First-principles data

Crystal & Case & Method & Remark & Result \\
\hline
C$_2$H$_4$ on α-cristobalite SiO$_2$(101) with 4.9 single silanols per nm² & undissociated, 0.61 molecules/nm² & r2SCAN+rVV10 & - & shortest adsorbate-surface C(ads)···H(surf) contact (non-bonded) 2.38 Å; largest Δd(C-C) on adsorption 0.004 Å; largest C-H bond length change upon adsorption 0.002 Å \\
3-hexyne adsorbed on Si(100)-(2×1), with one H on each dimer atom & undissociated, 0.85 molecules/nm² & r2SCAN+rVV10 & at best metastable, as a reacted form is lower in r2SCAN+rVV10 & shortest adsorbate-surface C(ads)···H(surf) contact (non-bonded) 2.66 Å \\
SnMe4 adsorbed on hydroxylated α-Al2O3(0001), with 15.3 bridging OH per nm² & undissociated, 0.73 molecules/nm² & r2SCAN+rVV10 & - & shortest adsorbate-surface C(ads)···H(surf) contact (non-bonded) 2.49 Å \\
RuCpEt(CO)2 adsorbed on β-Si3N4(0001) with 6.0 F and 6.0 NH per nm² & undissociated, 0.67 molecules/nm² & r2SCAN+rVV10 & - & shortest adsorbate-surface C(ads)···H(surf) contact (non-bonded) 2.47 Å; largest Ru-C bond length change upon adsorption 0.015 Å \\